Task: estimate the r²SCAN+rVV10 result for Ag₃SnTe₄ (I-42m, tetragonal).
Answer: interband ε2 (0.5 eV) 10, interband ε2 (0.75 eV) 10, interband ε2 (1 eV) 4.1, interband ε2 (1.25 eV) 3.3, interband ε2 (1.5 eV) 5.7 and interband ε2 (2 eV) 4.5